| Compound | Symmetry | System | Theory | Computed smallest direct gap [eV] |
|---|---|---|---|---|
| hexagonal In2SeS | #187 | +1% biaxial strain parallel to (0001) | B3LYP | 1.408 |